At the r²SCAN level, orthorhombic Mo3PtTi4 (Pmmm, no. 47) shows a nearest-neighbour Ti–Mo distance of 2.68 angstrom and a nearest-neighbour Ti–Pt distance of 2.72 angstrom.

According to r²SCAN, orthorhombic Y(CO3)(OH) (P212121, no. 19) has a nearest-neighbour H–O distance of 0.97 angstrom, a nearest-neighbour C–O distance of 1.27 angstrom and a nearest-neighbour Y–O distance of 2.25 angstrom.

According to r²SCAN, hexagonal AlEu3S7V (P63, no. 173) has a nearest-neighbour Al–S distance of 2.22 angstrom, a nearest-neighbour V–S distance of 2.42 angstrom and a nearest-neighbour Eu–S distance of 2.82 angstrom.

At the r²SCAN level, Mo4Ga20Te (I4/m) shows a nearest-neighbour Mo–Ga distance of 2.56 angstrom, a Ga–Ga nearest-neighbor distance of 2.65 angstrom and a nearest-neighbour Ga–Te distance of 2.91 angstrom.

According to r²SCAN, tetragonal Cs3Ga4In5 (I-4m2, no. 119) has a Ga–Ga nearest-neighbor distance of 2.47 angstrom, a nearest-neighbour In–Ga distance of 2.76 angstrom, a nearest-neighbour Cs–In distance of 3.85 angstrom and a nearest-neighbour Cs–Ga distance of 3.90 angstrom.

At the r2SCAN+rVV10 level, triclinic C8H7IO3 (P-1, no. 2) shows a nearest-neighbour H–O distance of 0.98 angstrom, a nearest-neighbour C–H distance of 1.08 angstrom, a nearest-neighbour C–O distance of 1.22 angstrom, a C–C nearest-neighbor distance of 1.39 angstrom and a nearest-neighbour C–I distance of 2.10 angstrom.

According to r²SCAN, NbS (Pnma) has a nearest-neighbour Nb–S distance of 2.49 angstrom.

According to r²SCAN, orthorhombic Au4La3Si4 (Immm, no. 71) has a Si–Si nearest-neighbor distance of 2.43 angstrom, a nearest-neighbour Au–Si distance of 2.54 angstrom, a nearest-neighbour La–Au distance of 3.14 angstrom and a nearest-neighbour La–Si distance of 3.17 angstrom.

At the r2SCAN+rVV10 level, orthorhombic Ga3ITe3 (Pnma, no. 62) shows a Ga–Ga nearest-neighbor distance of 2.44 angstrom, a nearest-neighbour Ga–I distance of 2.54 angstrom and a nearest-neighbour Ga–Te distance of 2.63 angstrom.

According to r2SCAN+rVV10, triclinic C8H16Au2N8Pt (P-1, no. 2) has a nearest-neighbour N–H distance of 1.02 angstrom, a nearest-neighbour C–H distance of 1.09 angstrom, a nearest-neighbour C–N distance of 1.16 angstrom, a nearest-neighbour Au–C distance of 1.97 angstrom and a nearest-neighbour Pt–N distance of 2.05 angstrom.

At the r2SCAN+rVV10 level, monoclinic NbPb2S6Tl3 (C2/m, no. 12) shows a nearest-neighbour Nb–S distance of 2.48 angstrom, a nearest-neighbour Pb–S distance of 2.88 angstrom and a nearest-neighbour Tl–S distance of 3.05 angstrom.

According to r²SCAN, orthorhombic NbRu2Y2 (Immm, no. 71) has a nearest-neighbour Nb–Ru distance of 2.52 angstrom and a nearest-neighbour Y–Ru distance of 3.03 angstrom.

At the r²SCAN level, rhombohedral MgNi9Y2 (R3m, no. 160) shows a Ni–Ni nearest-neighbor distance of 2.39 angstrom, a nearest-neighbour Mg–Ni distance of 2.78 angstrom and a nearest-neighbour Y–Ni distance of 2.82 angstrom.

At the r2SCAN+U+rVV10 level, triclinic C10H26Cu3N4O20 (P-1, no. 2) shows a nearest-neighbour Cu–O distance of 1.96 angstrom.

According to r²SCAN, monoclinic NaNdS4Si (P21/m, no. 11) has a nearest-neighbour Si–S distance of 2.09 angstrom, a nearest-neighbour Nd–S distance of 2.82 angstrom and a nearest-neighbour Na–S distance of 2.91 angstrom.

At the r²SCAN level, Ba2RhPt (Amm2) shows a nearest-neighbour Rh–Pt distance of 2.54 angstrom, a nearest-neighbour Ba–Rh distance of 3.04 angstrom and a nearest-neighbour Ba–Pt distance of 3.15 angstrom.